Calculated properties

formula  space group  system  functional  remark  result
alpha-Al₂O₃  R3̄c  Pt in an interstitial position, net spin 1 μB at charge +3 and 0 μB at charge +2  r²SCAN  the same atoms are lower as another defect; a lower electronic state was found; such values missed their lab check  emission bandwidth at 0 K for electron capture by a center of charge +3 0.74 eV
anatase TiO2  I41/amd  Al on Ti's site, net spin 2 μB at charge +1 and 1 μB at charge 0  HISS  the same atoms are lower as another defect; such values missed their lab check  emission bandwidth at 0 K for electron capture by a center of charge +1 0.65 eV
zinc-blende SiC  -  Au dopant on a Si site, net spin 1 μB at charge +2 and 2 μB at charge +1  r²SCAN  one charge would lose its carrier to a band; such values missed their lab check  emission bandwidth at 0 K for electron capture by a center of charge +2 0.29 eV
zinc-blende GaAs  -  complex formed by a Ga vacancy defect and a Si dopant on an As site, net spin 1 μB at charge -1 and 0 μB at charge -2  r²SCAN  one charge is never the lowest (negative U); depends on the cell's size; such values missed their lab check  emission bandwidth at 0 K for electron capture by a center of charge -1 0.09 eV; free-to-bound emission linewidth at 0 K (hole capture in charge state -2) 0.07 eV
2H-MoS₂  P6₃/mmc  H in an interstitial position, net spin 1 μB at charge 0 and 0 μB at charge -1  HISS  one charge would lose its carrier to a band; such values missed their lab check  free-to-bound emission linewidth at 0 K (hole capture in charge state -1) 0.10 eV
α-GaN  -  complex formed by a Ga vacancy defect and an O dopant on a N site, net spin 1 μB at charge +1 and 2 μB at charge 0  r²SCAN  the spin is unsure; may be a broken-symmetry spin state; such values missed their lab check  emission bandwidth at 0 K for electron capture by a center of charge +1 0.33 eV
α-quartz SiO2  P3221  Ge on Si's site next to a vacancy of O, net spin 1 μB at charge -1 and 0 μB at charge -2  HSE06  the same atoms are lower as another defect; such values missed their lab check  free-to-bound emission linewidth at 0 K (hole capture in charge state -2) 0.60 eV